Simulation summary

At the PBE0-D3(BJ)//ωB97X-D3(BJ) level, the reactant complex of the gas-phase abstraction Al(CH3CH(CH3)O)(CH3)2 + O → Al(CH3CH(CH3)O)(CH2)(CH3) + OH (triplet) (remark: not checked against measurements) shows an enthalpy at 298 K relative to the separated reactants of -152.7 kJ/mol. At the RPBE//r²SCAN+rVV10 level, the reaction 1/2 O2(g) → O(surface) on otherwise bare NiSi(010) slab (Pnma, with b the smallest lattice parameter) carrying 3.5 O adatoms per nm² (1.13 nm² supercell) (remark: not checked against measurements; a rebuilt layer, which a real surface needn't reach; the starting surface has a lower form) shows a mean reaction energy (from zero up to this coverage) of -3.25 eV and a mean reaction energy (from 0.9 per nm² up to this coverage) of -3.34 eV. According to RPBE at r²SCAN's lattice, Mg on Al's site next to Si on Al's site in wurtzite AlN (P63mc) (charge 0, C1 symmetry) has a mean distance from Si to 4 N neighbours (for the defect's Si) of 1.776 Å. According to r²SCAN molecular dynamics, the recoil ejection of F from the surface of initially bare Al(111), then modified (added F: 29.0 per nm²) (kick along the outward normal to the F atom, which has 2 F-Al bonds to the surface and is outermost, 0.83 nm² cell at 0 K, one trajectory after a recoil of 10.41 eV) (remark: the fragment may still share charge with the slab where its flight was stopped) has a greatest force pulling the F back of 4.28 eV/Å, a rise of the F at the greatest force of 0.80 Å, an angle of its flight from the normal (as the F comes clear) of 9 degrees, a kinetic energy of its lateral motion (as the F comes clear) of 0.05 eV, a kinetic energy of the slab (as the F comes clear) of 1.03 eV and a largest displacement in the slab (as the F comes clear) of 0.69 Å. At the DFT (r2SCAN) level, an O atom (bonded to 3 In and 1 Zn; 2.67 Å from the defect) at an O vacancy with one H 2.4 Å away (charge -1; as H on metal; the missing O was bonded to 3 In and 1 Ga; the metals nearest to the vacant site are Ga at 1.4 Å, In at 1.9 Å, In at 2.1 Å, In at 2.5 Å and Ga at 3.4 Å) in a-InGaZnO4 (remark: not checked against measurements; a learned potential made the glass; it may ionize in a larger cell; metals trap two of the electrons, and in HSE06 such forms are almost never as stable as charge +1; without the cell's charged background, about 0.2 eV higher per unit of positive charge; with the core hole its sign may differ) shows an initial-state O 1s binding-energy shift (relative to its element's mean in the defect-free film) of 0.25 eV and an initial-state O 1s binding-energy shift (relative to the same atom without the defect) of 0.13 eV. At the HSE06 on r²SCAN geometries level, an O atom (bonded to 1 Ga and 3 Zn; 3.99 Å from the defect) at interstitial H (charge +1; as a hydroxyl; nearest metals Zn at 2.4 Å, Ga at 2.4 Å, Zn at 2.5 Å, Zn at 2.7 Å and Ga at 2.9 Å) in amorphous gallium zinc oxide with an atomic Ga:Zn ratio of 1:2 (remark: such values missed their lab check; a learned potential made the glass) shows a quadrupole coupling C_Q of ¹⁷O of 1.89 MHz. At the harmonic transition-state theory on rev-vdW-DF2 level, the reaction Al(CH3)2Cl* → Al(CH3)Cl* + CH3* on Al-terminated RuAl(100) precovered with 2.5 Me-amd per nm² (1.61 nm² cell, Me-amd: N,N'-dimethylacetamidinate) (remark: this method missed its lab check on clean surfaces' barriers; the layer rearranges into a higher form than its reference, and a lower one may exist; may be too fast, as any rise to the separated fragments isn't counted) shows a log10 of the forward rate constant in s⁻¹ (200 °C) of 3.9, a log10 of the forward rate constant in s⁻¹ (300 °C) of 5.5 and a log10 of the forward rate constant in s⁻¹ (400 °C) of 6.6. At the RPBE on rescaled r²SCAN geometries level, Cl_{i} in titanium disilicide (Cmcm, no. 63) (energetically preferred site, Cl surrounded by 4 Si and 3 Ti, off-site Si host atoms, with respect to the isolated Cl2 molecule) (remark: not checked against measurements) shows a solution energy (without zero-point energy) of 5.93 eV and a solution energy (with zero-point energy from r2SCAN) of 5.98 eV. According to RPBE on rescaled r²SCAN geometries, the V_N–He complex in tantalum(III) nitride (P-62m, no. 189) (He with 3 Ta and 1 N neighbors) (remark: not checked against measurements) has a binding energy of interstitial He to the vacancy (positive if they attract, without zero-point energy) of 1.05 eV and a binding energy of interstitial He to the vacancy (positive if they attract, with zero-point energy from r2SCAN) of 1.03 eV. At the DFT-PBEsol level, ruthenia (P42/mnm, no. 136) (rutile-type, [100] uniaxial tension, all other stress components relaxed) shows a true tensile stress (at 15% tensile strain) of 25.2 GPa. At the DFT (r2SCAN) level, Ti-doped Zn2SnO4 (P4122) with 3.12% of the Zn sites substituted (7.7×10²⁰ cm⁻³) (ordered neutral dopants, site CN = 6 (O neighbors), undoped-host lattice (r2SCAN), w/o SOC) (remark: the same calculation in HSE06 missed its lab check) shows an optical effective mass along c (undoped host with as many electrons in rigid bands) of 0.403 m_e and an optical effective mass perpendicular to c (undoped host with as many electrons in rigid bands) of 0.397 m_e. At the r²SCAN ΔSCF on r²SCAN+rVV10 geometries level, a Si atom (in SiH; bonded to H, and to 3 Pt of the surface) of reacted SiH4 (split into SiH (on Pt) and 3 × H (on Pt)) on bare Pt(111) (coverage 0.94 per nm²) (remark: not checked against measurements; other products may be lower) shows a core-level Si 2p3/2 binding-energy shift (relative to Si bonded to 4 H in gaseous SiH4, after adding the adsorbate-free surface's work function) of -1.64 eV, an initial-state part of the Si 2p3/2 shift (relative to Si bonded to 4 H in gaseous SiH4, after adding the adsorbate-free surface's work function) of 2.27 eV and a final-state (screening) part of the Si 2p3/2 shift (relative to Si bonded to 4 H in gaseous SiH4, after adding the adsorbate-free surface's work function) of -3.91 eV. At the DFT (r2SCAN) level, a Zn atom (with a share of the trapped electrons; neighbours O at 1.95, 1.98 and 2.08 Å; nearest metal Ga at 2.37 Å; 4.7 Å from the defect) at an O vacancy holding one H (charge -1; as H on metal; the missing O was bonded to 1 Ga and 2 Zn; nearest metals Zn at 1.5 Å, Zn at 2.1 Å, Ga at 2.7 Å, Ga at 2.9 Å and Ga at 3.4 Å) in amorphous gallium zinc oxide with an atomic Ga:Zn ratio of 1:1 (remark: such values missed their lab check; a learned potential made the glass; metals trap two of the electrons) shows a quadrupole coupling C_Q of ⁶⁷Zn of 16.7 MHz and a field-gradient asymmetry η of 0.80. At the TASK on r²SCAN geometries level, AlP (F-43m) with Mg on 1.56% of the Al sites (3.8×10²⁰ cm⁻³) (periodic array of neutral dopants, at the undoped r2SCAN lattice, no spin-orbit coupling) (remark: the same calculation in HSE06 missed its lab check) shows an optical effective mass (undoped host with as many holes in rigid bands) of 0.618 m_e and a unscreened plasma energy (undoped host with as many holes in rigid bands) of 0.921 eV. At the DFT (r2SCAN) level, Fe diffusion via vacancies in tantalum diboride (P6/mmm, no. 191) (replacing tantalum, with a tantalum-site vacancy as its partner) (remark: not checked against measurements; the ideal crystal is unstable in this method; an upper bound; activation energies built on it missed their lab check) shows a migration barrier (within the (001) plane) of 4.92 eV, a upper bound on the migration barrier (in all three dimensions) of 6.95 eV and a top of the highest hop in which the guest moves (above the lowest guest-vacancy pair) of 1.23 eV. At the B3LYP-D4/C-PCM level, the first transition state in the aqueous cleavage of the Si-O bond of Si(OH)3-OAl(OH)3⁻ (a cluster model of a silicate of Al) by water (helped by H3PO4) (3 further explicit waters, etchant at 1 mol/L, associative path; at this point: Si-O forms and H transfer) shows a Si-O distance (bond to the leaving group) of 1.682 Å, a magnitude of the imaginary frequency of 611 cm-1, a Si-O distance (forming bond) of 1.979 Å and an angle between the forming bond and the bond to the leaving group of 87 degrees. At the DFT (r2SCAN) level, the V_C–F complex in Ti2CN (I41/amd, no. 141) (F with 6 NN Ti, one host atom moved: N_N → N_C) (remark: rough, from a coarse k-mesh) shows a relaxation volume of 3.3 Å³. At the hybrid DFT (HSE06) level, As on Si's site next to Mg on Si's site in 4H-SiC (P63mc) (in its lowest form at each charge) (remark: its two charges lie on unlike sites or axes; not checked against measurements) shows a transition level above valence band (+1/0) of 0.42 eV, a pressure coefficient of the transition level's height above the valence band (+1/0) of 0 meV/GPa and a pressure coefficient of the transition level's depth below the conduction band (+1/0) of 2 meV/GPa. According to DFT (r2SCAN), the Al_{Ge}-F_{i} complex in germanium (at the measured lattice, charge -2, C3v symmetry, atom: the defect's Al, with 1 F and 4 Ge as neighbours) has a single-atom (Einstein) wavenumber (stiffest axis, with all other atoms held) of 372 cm-1, a single-atom (Einstein) wavenumber (middle axis, with all other atoms held) of 355 cm-1 and a single-atom (Einstein) wavenumber (softest axis, with all other atoms held) of 355 cm-1. At the DFT (r2SCAN) level, AlAs:Cd (F-43m, [Cd] = 1.4×10²¹ cm⁻³, 6.25% of the Al sublattice) (neutral dopants on a regular lattice, r2SCAN cell of the dopant-free crystal, SOC off) (remark: not checked against measurements) shows a shift of the valence band edge on doping (aligned at the host's cores) of 0.201 eV, a spectral weight kept by the valence band edge of 82 %, a share of the valence band edge on Cd of 6.4 %, a shift of the conduction band edge on doping (aligned at the host's cores) of 0.108 eV, a spectral weight kept by the conduction band edge of 97 % and a share of the conduction band edge on Cd of 3.1 %. At the DFT (r2SCAN) level, Zr_{i} migration in Ta5N6 (P63/mcm, no. 193) shows a Bader charge of Zr (at the transition state) of 1.88 e, a magnetic moment of Zr (at the transition state) of 0 μB, a relaxation volume (at the transition state) of 20.2 Å³ and a shortest Zr-N distance (at the transition state) of 1.99 Å. At the DFT-PBEsol level, Rh_{Ti} in alpha-titanium (P63/mmc, no. 194) (remark: this method missed its lab check) shows a change in formation energy at a hydrostatic volume change of -1.5% of -60 meV, a change in formation energy at a hydrostatic volume change of +1.5% of 59 meV, a change in formation energy at -2% biaxial strain in the (001) plane of -88 meV, a change in formation energy at +2% biaxial strain in the (001) plane of 29 meV and a change in formation energy at -1% strain under uniaxial stress along [100] of -27 meV. At the binary-encounter-Bethe (BEB) theory on G0W0 levels//ωB97X-D3(BJ) level, gaseous Pt(CO)2(PF3) (name: dicarbonyl(trifluorophosphine)platinum) (remark: not checked against measurements) shows a total electron-impact ionization cross section at 70 eV of 17.9 Å², a total electron-impact ionization cross section at 100 eV of 18.3 Å², a total electron-impact ionization cross section at 200 eV of 15.7 Å², a total electron-impact ionization cross section at 500 eV of 9.90 Å² and a total electron-impact ionization cross section at 1000 eV of 6.18 Å². According to r²SCAN-D4/SMD//B3LYP-D4 with no outer waters, the aqueous equilibrium [TiO(H2O)5]²⁺ + C2H5NO2 ⇌ [Ti(C2H4NO2)(OH)(H2O)3]²⁺ + 2 H2O (ligand, in any protonation state: acetohydroxamate) (remark: not checked against measurements, and ωB97M-V/SMD's mean absolute error on binding constants is 9.3 log units) has a log10 of the equilibrium constant at 25 °C of 7.1.